DFT results

KTiHF6 (space group P1) | r²SCAN shifted to the HSE06 gap | refractive index at 589 nm in a direction 32° from the b axis 1.44 | RI at 589 nm (vibration direction 34° from a) 1.47 | refractive index at 589 nm in a direction 58° from the b axis 1.50
calcium zinc silicide Ca2Zn5Si3 (space group P-4m2) | r2SCAN | R at λ = 450 nm 63 % | R at λ = 550 nm 60 % | R at λ = 633 nm 59 % | R at λ = 650 nm 60 %